DFT results

Compound, Space group, Theory, Remark, CdHgSTe–CdSnSTe mixing energy (Cm endmembers as reference) [meV per atom]
Cd2SnHgS2Te2, Cm, r2SCAN meta-GGA, doubtful: the cell and its end members may not have kept one structure, 35.99